Q: What does PET-OMat-S (machine-learned potential) give for neutral Vac_As (site 5 of 6) in In2BAs3 (P3m1) (supercell size: 48 atoms, reference: pure elements)?
A: The formation enthalpy is 1.14 eV.

Task: estimate the HSE result for the (1 0 0) RuNiLaBaO6 surface (I-4) (film 11.1 angstroms in thickness).
Answer: theoretical band gap 2.08 eV

Q: What does HSE give for the (1 0 0) W5Nb4 surface (I4/mmm) (film 19.2 angstroms in thickness)?
A: The theoretical band gap is 0.00 eV.

Task: estimate the HSE result for the (0 1 0) GaCuZr surface (Pnma) (film 4.1 angstroms in thickness).
Answer: electron work function 4.36 eV

Task: estimate the r²SCAN+rVV10 result for the (1 0 0) CoBaTe2O8 surface (C2/m) (film 4.2 angstroms in thickness).
Answer: maximum spin magnetic moment on a single atom 0.753 μB

Task: estimate the HSE result for the (0 1 0) Sn2Zn2La3 surface (Immm) (film 9.0 angstroms in thickness) (remark: doubtful: it includes the strain energy of another functional's geometry).
Answer: E_surf 1.10 J m⁻²

Q: What does PET-OMat-S (machine-learned potential) give for the (10-10) Ni8Co3Fe surface (P-31m) (film 7.4 angstroms in thickness)?
A: The E_surf is 2.50 J m⁻².

Task: estimate the SevenNet-l3i5 (machine-learned potential) result for Pb3SnFe2 (Fmm2).
Answer: polycrystalline shear modulus in the Voigt-Reuss-Hill approximation 15.67 GPa, Young's modulus E in the Hill approximation 44.15 GPa, frequency of the highest optical mode at Γ in the computed cell 149.8 cm-1, mixing energy relative to FeSn2 and FePb2 in the I4/mcm structure 16.34 meV atom⁻¹, Poisson's ratio (Hill) 0.409 and isotropic aggregate VP 3.047 km/s

Task: estimate the rev-vdW-DF2 result for Ga2S5 (C2/m).
Answer: V/N 21.2 Å³/atom

Task: estimate the LDA result for neutral Pb_Se (site 2 of 5) in Sn4Pb2Se5Te (P3m1) (36 atoms/cell) (remark: doubtful: the cells may differ in a second way, such as a distortion that only some of them made, so their differences needn't come from the stated change).
Answer: theoretical E_LUMO − E_HOMO 0.000 eV

Q: What does r²SCAN give for InCu2BaSe2S2 (Fmm2)?
A: The average nearest-neighbor distance around Se (CN = 3) is 2.516 Å.

When TaN (ε, hexagonal B35) is measured, the band gap is 0 eV (a metal, no gap).
Task: estimate the OFR2 result for TaN (P63/mmc).
Answer: theoretical band gap 0.00 eV

Task: estimate the HSE result for Bi_Cd in CdCu2GeS3Se (Cm) (site fraction 1/4) (remark: doubtful: it includes the strain energy of another functional's geometry).
Answer: energy of substitution 2.42 eV

Task: estimate the HSEsol result for a two-dimensional crystal of InSbSTe2 (Pm) (2-layer-thick film).
Answer: theoretical band gap 0.41 eV

Q: What does HSEsol give for the (1 0 0) Ca8Sr4Ba surface (C2/m) (film 18.9 angstroms in thickness) (remark: doubtful: it includes the strain energy of another functional's geometry)?
A: The E_surf is 0.52 J m⁻².

Q: What does r²SCAN give for Ti4P5 (I4/m)?
A: The density of states N(E) averaged over approximately EF ± 0.4 eV is 0.392 states/eV per atom.